Simulation summary

crystal & space group & method & remark & magnetic moment [μB/atom] \\
\hline
Pd$_4$AgZnI & P4/mmm & r²SCAN & - & 0.00 \\
CoTiSbO$_6$ & Cmm2 & r2SCAN+U & - & 0.00 \\
CsInB$_2$N$_2$ & P6$_3$/mmc & r²SCAN & - & 0.00 \\
Cs15Ca16AuI16Br32 & Cm & r2SCAN0 & - & 0.00 \\
Sr$_2$NiPdB$_2$N$_2$ & Pccm & r²SCAN & - & 0.00 \\
BaLa$_8$ & C2/m & r2SCAN+rVV10 & the magnetic order is undecided & 0.00 \\
Ho$_2$ScIr$_2$Si$_3$ & Cmcm & r²SCAN & 4f moments left out & 0.00 \\
RbLiHfS$_3$ & Cmcm & r²SCAN & - & 0.00 \\